Simulation summary

Calculations on Cu2BaAs2 (103) [I4/mmm] (Cu termination above As) with r²SCAN yield a surface energy σ of 0.48 J m-2.
Calculations on an yttrium vacancy in Bi4Au3Y3 [I-43d] (in the growth limit that most favours this defect) with r2SCAN+rVV10 with HSE06 band edges (remark: further charges may be stable) yield a defect formation energy at the valence band maximum (q = 0) of 2.02 eV, a defect formation energy at the valence band maximum (q = -1) of 2.13 eV, a defect formation energy at the valence band maximum (q = -2) of 2.49 eV and a defect formation energy at the valence band maximum (q = -3) of 2.74 eV.
With r2SCAN+rVV10, we obtain for the (110) surface of MgAu2F8 [C2/m] (ending in F over AuF, from the bulk band edges) an ionization potential (IP) of 9.47 eV.
With r2SCAN with HSE06 band edges, we obtain for Cu2AgSbS4 [I-42m] (remark: only lower bounds) a p-type pinning level above the valence band edge of -0.71 eV and an n-type doping limit below the CBM of 0.02 eV.